crystal; symmetry; case; functional; remark; calculated band gap Eg [eV]
KLaIn2Br6; R3; on the lattice of KYIn2Br6; HISS+SOC; -; 4.08
barium calcium beryllium antimonide (BaCaBeSb2); Cmc2_1, orthorhombic; biaxially strained by +0.8% in the (100) plane; HISS; -; 0.84
gold thallium bromide (AuTlBr4); C2/m, monoclinic; biaxially strained by -1.5% in the (010) plane; CAM-B3LYP; -; 3.95
InCdCaNaBr6; R3, rhombohedral; -; HSE03+SOC; -; 2.95
orthorhombic silicon(IV) sulfide; -; -1.5% [100] uniaxial strain; PBEsol+D3(BJ); doubtful: it relaxed to a cell whose proportions differ from the given one's by over 8%; 2.38
Ta2VIr3Rh3Zn3; Imm2; -; hybrid DFT (HSE06); -; 0.00
ZnAu2SiS4; Pmn2_1, orthorhombic; biaxially strained by -2.4% in the (001) plane; r2SCAN+rVV10; -; 1.69
Ge3Si5; P-4m2, tetragonal; -; hybrid DFT (HSE06); -; 1.06
3R-MoS2; R3m; -; GW (G0W0 from HSE06); -; 1.51
PNSe; P3_2, trigonal; -; hybrid DFT (HSE06); -; 2.59
InB2NSb2; Cm, monoclinic; -; HSE03; -; 0.00
Pb4Ta2O9; P63/m; -; hybrid DFT (HSE06); -; 3.83
nitratine (NaNO3); R-3c; -; hybrid DFT (HSE06); -; 5.14
Ru2Ni2Sr2Si3Ge; C2, monoclinic; biaxially strained by -1.5% in the (001) plane; HSE12s+SOC; -; 0.00
SnIn2BeAs2P2; C2, monoclinic; at a pressure of 2 GPa; DFT (r2SCAN); -; 1.01
GeBi2Se4; R3m; -; HISS+SOC; doubtful: the gap is so narrow that the bands may be crossed or inverted; 0.04